Computed values

In3AlNSb3 (space group P3m1, No. 156), in the In3AlNAs3 lattice / rev-vdW-DF2 / electronic DOS in a window of about ±0.2 eV centered on the Fermi energy: 0.164 states/eV per atom
vanadium chromium carbide V2Cr2C3 (space group C2/m, No. 12), (001) in-plane biaxial strain of +0.5% / TM / electronic DOS in a window of about ±0.2 eV centered on the Fermi energy: 0.663 states/eV per atom